First-principles data

Calculations on an iron atom occupying a molybdenum lattice site in 2H-MoSe2 (P63/mmc) with HSE06 yield a closest iron–selenium distance, charge state 0 of 2.45 angstrom, a magnitude of the Fe displacement from its lattice site for defect charge 0 of 0.07 angstrom, a closest iron–selenium distance, charge state -1 of 2.42 angstrom, a magnitude of the Fe displacement from its lattice site for defect charge -1 of 0.09 angstrom, a closest iron–selenium distance, charge state -2 of 2.50 angstrom and a magnitude of the Fe displacement from its lattice site for defect charge -2 of 0.01 angstrom.